compound; system; functional; remark; ¹¹⁵In quadrupolar coupling constant C_Q [MHz]
amorphous phase of InGaZnO4 (3 K/ps quench); "In atom (bonded to 5 O; to 6 O without the defect; 3.77 Å from the defect) at an O vacancy holding two H (charge +2; as one H on metal and a hydroxyl; the missing O was bonded to 2 In, 1 Ga and 1 Zn; nearest metals Ga at 1.9 Å, Zn at 2.1 Å, In at 2.3 Å, In at 2.5 Å and Zn at 3.3 Å)"; HSE06 on r2SCAN geometries; "such values missed their lab check, which had only other elements; a learned potential made the glass"; 323